Simulation summary

Task: estimate the r2SCAN+rVV10 result for La3GeBi [Cmcm].
Answer: size of the Bi NMR quadrupolar coupling C_Q 185 MHz and highest NQR transition frequency for Bi 30.4 MHz

Q: What does r2SCAN+rVV10 give for Cs2NbI4Br2 [I4/mmm]?
A: The size of the Nb NMR quadrupolar coupling C_Q is 54.7 MHz, the highest NQR transition frequency for Nb is 9.12 MHz, the electric field gradient V_zz at I is 29.0 ×10²¹ V/m², the iodine electric field gradient (EFG) asymmetry parameter is 0.28, the size of the I NMR quadrupolar coupling C_Q is 483 MHz and the highest NQR transition frequency for I is 143 MHz.

Q: What does r2SCAN give for Ba2H3I [P-3m1]?
A: The size of the I NMR quadrupolar coupling C_Q is 104 MHz and the highest NQR transition frequency for I is 31.3 MHz.

Task: estimate the r2SCAN result for ScCo2SiB [I4mm].
Answer: size of the Co NMR quadrupolar coupling C_Q 4.52 MHz, highest NQR transition frequency for Co 0.934 MHz, electric field gradient V_zz at Si 0.73 ×10²¹ V/m², silicon electric field gradient (EFG) asymmetry parameter 0.00, electric field gradient V_zz at B 0.47 ×10²¹ V/m² and boron electric field gradient (EFG) asymmetry parameter 0.00

Q: What does r2SCAN+rVV10 give for C28H22Cl2N2 [P-1]?
A: The size of the Cl NMR quadrupolar coupling C_Q is 6.08 MHz and the highest NQR transition frequency for Cl is 3.05 MHz.

Task: estimate the r2SCAN+rVV10 result for Cs2CoRhS4 [Fddd].
Answer: size of the S NMR quadrupolar coupling C_Q 16.2 MHz and highest NQR transition frequency for S 9.21 MHz

Q: What does r2SCAN give for LaCuAgZn3 [P-6m2]?
A: The size of the Cu NMR quadrupolar coupling C_Q is 17.5 MHz, the highest NQR transition frequency for Cu is 8.73 MHz, the electric field gradient V_zz at Ag is -6.89 ×10²¹ V/m², the silver electric field gradient (EFG) asymmetry parameter is 0.00, the electric field gradient V_zz at Zn is -3.11 ×10²¹ V/m² and the zinc electric field gradient (EFG) asymmetry parameter is 0.27.

Q: What does r2SCAN give for ZrCo2Zn [P4/mmm]?
A: The size of the Co NMR quadrupolar coupling C_Q is 27.6 MHz, the highest NQR transition frequency for Co is 5.92 MHz, the electric field gradient V_zz at Zn is 3.34 ×10²¹ V/m², the zinc electric field gradient (EFG) asymmetry parameter is 0.00, the size of the Zn NMR quadrupolar coupling C_Q is 9.86 MHz and the highest NQR transition frequency for Zn is 2.96 MHz.

Q: What does r2SCAN give for IrCu2Zn2 [C2/c]?
A: The size of the Zn NMR quadrupolar coupling C_Q is 14.3 MHz and the highest NQR transition frequency for Zn is 3.82 MHz.

Task: estimate the r2SCAN result for SrCa2GeO [P4/mmm].
Answer: size of the Ca NMR quadrupolar coupling C_Q 4.14 MHz, highest NQR transition frequency for Ca 0.888 MHz, electric field gradient V_zz at Ge 4.76 ×10²¹ V/m², germanium electric field gradient (EFG) asymmetry parameter 0.00, size of the Ge NMR quadrupolar coupling C_Q 22.6 MHz and highest NQR transition frequency for Ge 3.76 MHz

Task: estimate the r2SCAN+U+rVV10 result for CsTi2Cl7 [P21/m].
Answer: size of the Ti NMR quadrupolar coupling C_Q 36.3 MHz and highest NQR transition frequency for Ti 7.77 MHz

Task: estimate the r2SCAN+rVV10 result for BaCaHgCl6 [P-31c].
Answer: size of the Ca NMR quadrupolar coupling C_Q 0.114 MHz, highest NQR transition frequency for Ca 0.024 MHz, electric field gradient V_zz at Cl 7.36 ×10²¹ V/m², chlorine electric field gradient (EFG) asymmetry parameter 0.66, size of the Cl NMR quadrupolar coupling C_Q 14.5 MHz and highest NQR transition frequency for Cl 7.78 MHz

Q: What does r2SCAN give for ZrTiSbP [P63mc]?
A: The size of the Ti NMR quadrupolar coupling C_Q is 7.28 MHz, the highest NQR transition frequency for Ti is 1.56 MHz, the electric field gradient V_zz at Sb is -6.77 ×10²¹ V/m², the antimony electric field gradient (EFG) asymmetry parameter is 0.00, the size of the Sb NMR quadrupolar coupling C_Q is 88.9 MHz and the highest NQR transition frequency for Sb is 26.7 MHz.

Q: What does r2SCAN give for La2Rh3GaGe4 [P-4m2]?
A: The size of the Ga NMR quadrupolar coupling C_Q is 19.4 MHz and the highest NQR transition frequency for Ga is 9.71 MHz.

Q: What does r2SCAN give for La2Pd2GeBi [P-6m2]?
A: The size of the Ge NMR quadrupolar coupling C_Q is 17.1 MHz, the highest NQR transition frequency for Ge is 2.85 MHz, the electric field gradient V_zz at Bi is -22.7 ×10²¹ V/m², the bismuth electric field gradient (EFG) asymmetry parameter is 0.00, the size of the Bi NMR quadrupolar coupling C_Q is 231 MHz and the highest NQR transition frequency for Bi is 38.6 MHz.

Q: What does r2SCAN+rVV10 give for InTiS2 [P3m1]?
A: The size of the Ti NMR quadrupolar coupling C_Q is 12.6 MHz and the highest NQR transition frequency for Ti is 2.69 MHz.

Task: estimate the r2SCAN result for K3La(BO3)2 [Pnnm].
Answer: size of the B NMR quadrupolar coupling C_Q 2.62 MHz and highest NQR transition frequency for B 1.31 MHz

Task: estimate the r2SCAN+U result for K2CuPu3O12 [P-1].
Answer: size of the Cu NMR quadrupolar coupling C_Q 52.2 MHz and highest NQR transition frequency for Cu 26.3 MHz

Q: What does r2SCAN give for LuU4O4S5 [I4/mmm]?
A: The size of the O NMR quadrupolar coupling C_Q is 0.455 MHz and the highest NQR transition frequency for O is 0.134 MHz.

Q: What does r2SCAN+U give for SrMn(PO4)2 [P-1]?
A: The size of the Mn NMR quadrupolar coupling C_Q is 44.3 MHz and the highest NQR transition frequency for Mn is 11.9 MHz.

Task: estimate the r2SCAN result for HfTiAs2 [P-3m1].
Answer: size of the Ti NMR quadrupolar coupling C_Q 10.5 MHz and highest NQR transition frequency for Ti 2.26 MHz

Q: What does r2SCAN give for La5Cu2Zn [I4/mcm]?
A: The size of the Zn NMR quadrupolar coupling C_Q is 8.13 MHz and the highest NQR transition frequency for Zn is 2.44 MHz.

Q: What does r2SCAN give for YRhIrGa2 [I-4m2]?
A: The size of the Ga NMR quadrupolar coupling C_Q is 11.2 MHz and the highest NQR transition frequency for Ga is 5.86 MHz.

Q: What does r2SCAN+rVV10 give for C18H32CuN2O8P2 [P-1]?
A: The size of the Cu NMR quadrupolar coupling C_Q is 76.6 MHz, the highest NQR transition frequency for Cu is 38.4 MHz, the electric field gradient V_zz at P is 4.15 ×10²¹ V/m² and the phosphorus electric field gradient (EFG) asymmetry parameter is 0.58.